{"compound": "3C-SiC", "space_group": "F-43m", "system": "Mg on Si's site, charge -2, no free-carrier scattering", "method": "HSE06 (partly with r²SCAN force constants) + T-matrix and Boltzmann transport", "remark": "the same calculation in r2SCAN missed its lab check on dopants that give free carriers; the defect's scattering is probably a little low; may not be converged in the phonon mesh", "defect concentration for a 10% reduction in lattice thermal conductivity at 300 K [cm⁻³]": 1.2e+19, "defect concentration for a 50% reduction in lattice thermal conductivity at 300 K [cm⁻³]": 2.9e+20}